First-principles data

orthorhombic Fe$_{4}$NiPt [No. 47] by PET-OMat-S (machine-learned potential) (remark: doubtful: it relaxed to a cell whose proportions differ from the given one's by over 8%) -> cell volume per atom 12.5 A^3/atom